First-principles data

[DFT (r2SCAN)] chalcopyrite-type SnZnSb2 (112) surface (remark: may be polar): γ_surf = 0.6 J/m^2